Simulation summary

OFR2 run on BaAgGaGe2 (I-4m2, no. 119) finished: electronic DOS in a window of about ±0.2 eV centered on the Fermi energy = 0.274 states/eV per atom
LDA run on HgCd2 (I4/mmm, no. 139), (001) facet, film thickness 4.3 Å finished: electronic DOS in a window of about ±0.2 eV centered on the Fermi energy = 0.489 states/eV per atom